2H-tungsten(IV) selenide, (0001) in-plane biaxial strain of +1% by GFN1-xTB (tight binding) -> electron effective mass 0.63 electron masses